DFT results

| compound | symmetry | system | functional | remark | d(Co–Al) of the most stretched bond at mean linear strain ε = 0% [angstrom] | d(Co–Al) of the most stretched bond at mean linear strain ε = 0.8% [angstrom] | d(Co–Al) of the most stretched bond at mean linear strain ε = 2% [angstrom] | d(Co–Al) of the most stretched bond at mean linear strain ε = 4% [angstrom] | d(Co–Al) of the most stretched bond at mean linear strain ε = 6% [angstrom] | d(Co–Al) of the most stretched bond at mean linear strain ε = 8% [angstrom] |
|---|---|---|---|---|---|---|---|---|---|---|
| cubic CoAl | #221 | under negative hydrostatic pressure | r2SCAN meta-GGA | run without spin, though a magnetic state lies lower at the highest stress | 2.442 | 2.462 | 2.491 | 2.540 | 2.589 | 2.637 |